First-principles data

With a mean-field microkinetic model on r2SCAN+rVV10//rev-vdW-DF2 (worse than guessing on published processes), we obtain for thermal ALD of MoSi2 on Si-terminated tetragonal MoSi2(112) from Mo(N(CH3)2)4, then SiH3CH3 (doses: 10 Pa for 2 s then 100 Pa for 10 s, with 5 s purges) (remark: this model missed its lab check; growth from the precursor alone may be false; the model has no sink for the precursor's carbon, so any that stays limits growth; saturation is unsure, as dense layers rebuild the surface; no growth of MoSi2, with solid Si3N4 favoured; that may be false, as this functional puts deposition too far uphill) a net growth per cycle of molybdenum at a deposition temperature of 100 °C of 0.00 atoms/nm² and a net growth per cycle of silicon at a deposition temperature of 100 °C of 0.00 atoms/nm².

With r2SCAN, we obtain for interstitial O at the asymmetric 40.5° grain boundary (5 -14 3)/(-5 -13 6) (Σ23) in bcc Mo (site ranked 73 of 86 from the most stable by a learned potential, 0.66 solute atoms per nm²) (remark: it moved off that site as it relaxed) a shortest oxygen-molybdenum distance of 1.97 angstrom, a Bader-analysis charge state of the oxygen solute (negative = electrons gained) of -1.23 e and a Voronoi cell volume of the O solute of 12.3 Å3.

Calculations on one CH4 molecule in hydrogenated amorphous carbon (a-C:H) with 36% H (modelled as C96H54) (at one cell's lowest site, centred 2.79 Å from the nearest atom of the undisturbed glass, closest contact H to H 2.20 Å, at rest) with r2SCAN+rVV10 (remark: the glass is a bond-switching model) yield a 13th highest harmonic frequency from the guest-only partial Hessian of 110 cm-1 and a 14th highest harmonic frequency from the guest-only partial Hessian of 80 cm-1.

With RPBE-D3//r2SCAN+rVV10, we obtain for BCl3 adsorbed at the a-Si3N4 surface with 4.3 nm⁻² NH2 and 4.3 nm⁻² NH (coverage 0.86 per nm², intact) (remark: not checked against measurements; one small patch, and a learned potential made the glass; the surface is metastable, as it has a lower form) an electronic adsorption energy ΔE_ads, exothermic negative of -1.62 eV.

With HSE06 on r2SCAN geometries, we obtain for an O atom (bonded to 3 In and 1 Zn; to 2 In and 1 Zn without the defect; 2.61 Å from the defect) at interstitial H (charge -1; as H on metal; nearest metals In at 1.8 Å, Zn at 1.9 Å, Zn at 1.9 Å, Zn at 2.3 Å and Ga at 3.2 Å) in amorphous In-Ga-Zn oxide (In:Ga:Zn = 2:1:1) (remark: such values missed their lab check; a learned potential made the glass; usually not the lowest form at this charge) a ¹⁷O QCC (C_Q) of -1.55 MHz.

Calculations on cyclo[C(CCH2)CCCHCH](ads) on NiSi(111), Ni/Si-terminated with rev-vdW-DF2 (remark: this method missed its lab check) yield a formation energy (reference species: CH4(g), H2(g)) of 7.77 eV.

With r2SCAN+rVV10, we obtain for a free-standing (100) film of 8 cation layers cut from tetragonal (P42/nmc) HfO2 (indexed on a 3.6 × 3.6 × 5.2 Å cell, 2×1 cell, bare) (remark: not checked against measurements; the film left that phase as it relaxed, and what it became depends on the search) a surface excess stress per side of the slab, parallel to the 10.31 Å cell axis (negative if compressive) of -7.73 N/m, an excess in-plane normal force per unit width per face perpendicular to the 10.31 Å cell edge (positive in tension) of 10.79 N/m and a per-face excess shear stress magnitude along the 10.31 Å cell vector of 0.04 N/m.

With transition-state theory on r2SCAN+rVV10, we obtain for the reaction O-H* + AlMe3 → O-AlMe2* + CH4 (AlMe3 = trimethylaluminium) at a full inhibitor layer of (dimethylamino)trimethylsilane (bound by SiMe3(NMe2) + H* → SiC3H9* + C2H7N; 2.7 per nm²) on amorphous Al2O3 with 7.2 OH per 100 Å² of surface (1.11 nm² cell, gas at 10 Pa) (remark: not checked against measurements; one patch of a glass that a learned potential made; the slab has a lower form; with estimated vibrations) an activation energy for reaction out of the adsorbed state from the Arrhenius equation at 250 °C of 0.57 eV, a log10 of the pre-exponential factor for the reaction from the adsorbed state in s⁻¹ at 250 °C of 13.1, a base-10 logarithm of the unimolecular rate constant from the adsorbed state in s⁻¹ at 250 °C of 7.6, a base-10 logarithm of the reverse rate coefficient in s⁻¹ at 250 °C of -8.5, an E_a for desorption of the gaseous product (Arrhenius, 250 °C) of 0.05 eV and a log₁₀ of the Arrhenius prefactor for desorption of the gaseous reaction product, in s⁻¹, at 250 °C of 13.1.